DFT results

Compound	Case	Theory	Remark	Result
amorphous SiO2 with 1.4 free OH per nm²	ligand transfer O* + NbF5 → O-NbF4* + F*, which hands F to a top Si atom (originally bonded to 4 O), 1.45 nm² cell	ωB97M-V//r2SCAN+rVV10	not checked against measurements; a lower path may exist; one patch of a glass that a learned potential made; the site is in a strained three-membered ring; the surface is metastable, as it has a lower form	E(TS) − E(adsorbed state) 1.24 eV; energy of the transition state relative to the isolated reactants 0.02 eV; backward reaction barrier 1.60 eV; overall energy barrier (largest energy rise from any state to any later state) 1.24 eV
silicon (100)-(2×1) whose dimers each hold one OH and one hydrogen, with all OH on the same side of the row	etch step (*Si)2(*SiH)Si(OH) + HF(g) + HF(g) → (*Si)(*SiH)SiF(OH) + *SiH + HF(g) (HF breaking the Si-Si back bond, with a second HF as the proton's relay), 1.18 nm² cell	ωB97M-V//r2SCAN+rVV10	r2SCAN+rVV10 missed its lab check on barriers	E(TS) − E(adsorbed state) 1.79 eV; energy of the transition state relative to the isolated reactants 0.47 eV; reverse barrier from the adsorbed products 1.76 eV